RPBE//r2SCAN+rVV10 gives the reaction Zn-O-H* + LaCp3 → Zn-O-La(C5H5)2* + CpH (next cycle's ligand exchange; following O-H* + ZnMe2 → O-ZnMe* + CH4 and then O-ZnMe* + H2O → O-Zn(OH)* + CH4; the grafted Zn is bonded to one O and one OH of the surface) on OH-terminated α-cristobalite SiO2(101) with 4.9 OH nm⁻² as single silanols (simulation box cross-sectional area: 1.63 nm2) (remark: not checked against measurements; includes a rearrangement of the surface; other bonds change too) an adsorption energy before reaction (negative if bound) of 0.19 eV. rev-vdW-DF2//r2SCAN+rVV10 predicts that the etch step SF6(g) → F (on 1 Si) + SF5 (near the surface, with no covalent bond to it), with the surface's N-Si and N-Si parted (SF6 breaking its S-F bond) on pristine β-Si3N4(10-10) (simulation box with 1.32 nm² in-plane area) (remark: not checked against measurements) has an adsorption energy before reaction (negative if bound) of -0.26 eV and a reaction energy (from the separated reactants to the product) of -2.70 eV. rev-vdW-DF2//r2SCAN+rVV10 predicts that the ligand transfer F* + Ga(CH3)3 → CH3* + GaF(CH3)2, which hands CH3 to a top Al atom (originally bonded to 6 F) on six-coordinate site of α-AlF3(01-12) (periodic surface cell, 1.92 nm² in area) (remark: not checked against measurements) has an adsorption energy before reaction (negative if bound) of -1.21 eV, a reaction energy (from the separated reactants to the separated products) of 0.65 eV, a reaction energy (from the separated reactants to the adsorbed products, before desorption) of -1.38 eV and a desorption energy of the gaseous product of 2.03 eV. rev-vdW-DF2//r2SCAN+rVV10 gives the ligand transfer F* + SnCl4 → Cl* + SnFCl3, which hands Cl to a top Zr atom (originally bonded to 5 F and 3 O) on fluorinated (-111) facet of m-ZrO2 carrying 18.0 F per square nanometre (periodic surface cell, 1.33 nm² in area) (remark: not checked against measurements; the starting site has a lower form; the surface is metastable, as it has a lower form) an adsorption energy before reaction (negative if bound) of -0.40 eV and a reaction energy (from the separated reactants to the adsorbed products, before desorption) of 0.34 eV. r2SCAN+rVV10 predicts that the reaction O-H* + Ti(NMe2)4 → O-Ti(NMe2)3* + HNMe2 (first ligand exchange) on hydroxylated rutile SnO2 (110) surface with terminal and bridging OH densities of 4.7 and 4.7 nm⁻² respectively (slab model with a 1.29 nm² lateral cell) (remark: not checked against measurements; charge probably enters the slab's conduction band, so it's sensitive to the k-mesh and method; sensitive to the slab's thickness) has an adsorption energy before reaction (negative if bound) of -0.90 eV. HSE06-D3(BJ)//r2SCAN+rVV10 predicts that the ligand transfer O* + CCl4 → O-CCl3* + Cl*, which hands Cl to a top Y atom (originally bonded to 5 O) on Y2O3 (bixbyite), (111) surface, no adsorbates (periodic surface cell, 1.94 nm² in area) (remark: not checked against measurements) has an adsorption energy before reaction (negative if bound) of -1.03 eV. RPBE//r2SCAN+rVV10 gives the etch step (*Ge)(*Si)(*SiCl)SiCl + Cl(g) → (*Si)(*SiCl)SiCl2 + *Ge• (Cl• breaking the Si-Ge back bond, from the Si side; Ge in place of one of the site's Si neighbours) on Cl-terminated Si(100)-(2×1), one Cl per dimer atom (periodic surface cell, 1.18 nm² in area) (remark: not checked against measurements; without the halogen atom's spin-orbit coupling) an adsorption energy before reaction (negative if bound) of -0.13 eV. RPBE//r2SCAN+rVV10 predicts that the reaction O-Hf(NEtMe)3* + H2O → O-Hf(NEtMe)2(OH)* + HNEtMe (co-reactant's ligand exchange; following O-H* + Hf(NEtMe)4 → O-Hf(NEtMe)3* + HNEtMe; the grafted Hf is bonded to two O of the surface) on amorphous InGaZnO4 with 6.9×10¹⁴ OH/cm² (slab model with a 1.16 nm² lateral cell) (remark: not checked against measurements; one patch of a glass that a learned potential made; the reference surface relaxed to a lower form) has an adsorption energy before reaction (negative if bound) of -0.30 eV, a reaction energy (from the separated reactants to the separated products) of -0.96 eV, a reaction energy (from the separated reactants to the separated products, at the best site found) of -1.39 eV, a reaction energy (from the separated reactants to the adsorbed products, before desorption) of -0.72 eV and a desorption energy of the gaseous product of -0.24 eV.